Calculated properties

We ran DFT (LDA) on hexagonal nickel antimonide (-2% uniaxial strain parallel to [0001]) and found that its density of states within about 0.2 eV of the Fermi level is 0.501 states/eV per atom, its mean Fermi velocity is 6.098 10⁵ m/s, its energy relative to the unstrained cell is 3.916 meV/atom and its uniaxial stress, positive in tension is -3.459 GPa.

When PtPdNi2Ge4 [Pm] (-2.4% biaxial strain in the (001) plane) is calculated with DFT-PBEsol, the density of states within about 0.2 eV of the Fermi level is 0.299 states/eV per atom, the energy relative to the unstrained cell is 13.17 meV/atom and the mean in-plane stress, positive in tension is -5.936 GPa.

We ran DFT-PBEsol on GeSiCSn [P3m1, trigonal] and found that its density of states within about 0.2 eV of the Fermi level is 0.068 states/eV per atom.

When tantalum phosphide [P-6m2, hexagonal] is calculated with DFT-PBE, the density of states within about 0.2 eV of the Fermi level is 0.151 states/eV per atom and the mean Fermi velocity is 4.094 10⁵ m/s.

We ran DFT (LDA) on Ti3CN2 [P-3m1] (+0.5% biaxial strain in the (11-20) plane) (remark: doubtful: the k-mesh, or the interpolation on it, may be too coarse) and found that its density of states within about 0.2 eV of the Fermi level is 0.393 states/eV per atom.

When NbTiGe4 [F222, orthorhombic] is calculated with DFT (LDA), the density of states within about 0.2 eV of the Fermi level is 0.362 states/eV per atom.

When Pd3Ge [Fm-3m, cubic] (at 15 gigapascals) is calculated with SCAN, the density of states within about 0.2 eV of the Fermi level is 0.414 states/eV per atom and the mean Fermi velocity is 8.081 10⁵ m/s.

We ran DFT-PBE on SrCaFeNbO6 [F-43m] (remark: not the ground state; doubtful) and found that its density of states within about 0.2 eV of the Fermi level is 0.166 states/eV per atom and its spin polarisation near the Fermi level is 6.96 %.

We ran DFT-PBEsol on InHfZrC [P-6m2, hexagonal] (lattice fixed to that of ZrTiInC) and found that its density of states within about 0.2 eV of the Fermi level is 0.268 states/eV per atom.

We ran DFT-PBEsol on TiCuLa2S6 [Fm-3m, cubic] and found that its density of states within about 0.2 eV of the Fermi level is 0.293 states/eV per atom.

When tantalum metal [Im-3m, cubic] (under biaxial strain of +3% in the (110) plane) is calculated with DFT-PBEsol, the density of states within about 0.2 eV of the Fermi level is 1.421 states/eV per atom, the mean Fermi velocity is 5.642 10⁵ m/s and the mean in-plane stress, positive in tension is 7.404 GPa.

When vanadium diarsenide [P6222, hexagonal] is calculated with revTPSS, the density of states within about 0.2 eV of the Fermi level is 0.714 states/eV per atom.

We ran LDA (VWN) on In3Ge2 [R-3m, rhombohedral] and found that its density of states within about 0.2 eV of the Fermi level is 0.488 states/eV per atom.

We ran DFT-PBEsol on NbZrTi2Si4 [Pmmm] (+0.8% uniaxial strain along [001]) and found that its density of states within about 0.2 eV of the Fermi level is 0.533 states/eV per atom, its energy relative to the unstrained cell is 0.343 meV/atom and its uniaxial stress, positive in tension is 1.155 GPa.

When Mg6GaSb [Pmm2] (on the lattice of Ag6GaSb) is calculated with DFT (LDA), the density of states within about 0.2 eV of the Fermi level is 0.368 states/eV per atom.

When D022 tantalum trialuminide is calculated with DFT-PBE, the density of states within about 0.2 eV of the Fermi level is 0.146 states/eV per atom.

When nickel(II) oxide [P42/mnm, tetragonal] is calculated with DFT-PBE, the density of states within about 0.2 eV of the Fermi level is 0.921 states/eV per atom, the spin polarisation near the Fermi level is -54.22 % and the largest spin moment on one atom is 1.429 μB. When NiO (Fm-3m) is measured, the ordered moment is 1.77 μB (for Ni).

We ran DFT-PBE on CoMo [P-6m2, hexagonal] and found that its density of states within about 0.2 eV of the Fermi level is 1.071 states/eV per atom, its mean Fermi velocity is 3.723 10⁵ m/s, its spin polarisation near the Fermi level is -17.15 % and its largest spin moment on one atom is 0.757 μB.

We ran DFT (LDA) on NiCoFe2 [Pmmm, orthorhombic] (under biaxial strain of -2% in the (001) plane) and found that its density of states within about 0.2 eV of the Fermi level is 1.620 states/eV per atom, its mean Fermi velocity is 2.052 10⁵ m/s, its spin polarisation near the Fermi level is 29.42 %, its largest spin moment on one atom is 1.576 μB and its mean in-plane stress, positive in tension is -11.52 GPa.

We ran DFT-PBEsol on CuCd2MgS4 [P3m1, trigonal] and found that its density of states within about 0.2 eV of the Fermi level is 0.403 states/eV per atom.

When hcp aluminum is calculated with r²SCAN+rVV10, the density of states within about 0.2 eV of the Fermi level is 0.380 states/eV per atom and the mean Fermi velocity is 15.27 10⁵ m/s.

We ran PBEsol+U on TiEu2O4 [I4/mmm, tetragonal] (remark: doubtful) and found that its density of states within about 0.2 eV of the Fermi level is 0.173 states/eV per atom and its spin polarisation near the Fermi level is 75.15 %.

When PbAg2PBr [Cmmm, orthorhombic] (lattice fixed to that of K2PbPBr) is calculated with DFT-PBE (remark: doubtful), the density of states within about 0.2 eV of the Fermi level is 0.477 states/eV per atom.

We ran WC on TaTiC2 [P4/mmm, tetragonal] and found that its density of states within about 0.2 eV of the Fermi level is 0.297 states/eV per atom and its mean Fermi velocity is 6.850 10⁵ m/s.

When AlZn2Li2Sb [R3m, rhombohedral] is calculated with DFT (LDA), the density of states within about 0.2 eV of the Fermi level is 0.267 states/eV per atom.

When α-tungsten monoboride is calculated with DFT-r2SCAN, the density of states within about 0.2 eV of the Fermi level is 0.285 states/eV per atom.

We ran DFT-PBE on Al4YGd [F-43m, cubic] and found that its density of states within about 0.2 eV of the Fermi level is 0.559 states/eV per atom, its spin polarisation near the Fermi level is -23.52 % and its largest spin moment on one atom is 6.921 μB.

We ran DFT-PBEsol on CoPd2Ni3 [C2] (-3% uniaxial strain along [001]) and found that its density of states within about 0.2 eV of the Fermi level is 1.386 states/eV per atom, its spin polarisation near the Fermi level is -77.39 %, its largest spin moment on one atom is 1.908 μB, its energy relative to the unstrained cell is 6.363 meV/atom and its uniaxial stress, positive in tension is -5.479 GPa.

We ran DFT-r2SCAN on Cu2SeTe [P-6m2] and found that its density of states within about 0.2 eV of the Fermi level is 0.575 states/eV per atom and its mean Fermi velocity is 6.322 10⁵ m/s.

When ZrHfCN [P3m1, trigonal] is calculated with DFT-r2SCAN, the density of states within about 0.2 eV of the Fermi level is 0.288 states/eV per atom and the mean Fermi velocity is 5.521 10⁵ m/s.

When ZrCu [Pm-3m, cubic] (under biaxial strain of -1% in the (111) plane) is calculated with DFT-r2SCAN (remark: doubtful: the average over energy may be far from the value at the Fermi level itself, and can even change the other way), the density of states within about 0.2 eV of the Fermi level is 1.350 states/eV per atom.

When Fe3SeO6 [R3, rhombohedral] (lattice fixed to that of Fe3SO6) is calculated with rSCAN (remark: doubtful: the average over energy may be far from the value at the Fermi level itself, and can even change the other way), the density of states within about 0.2 eV of the Fermi level is 0.726 states/eV per atom and the spin polarisation near the Fermi level is -33.39 %.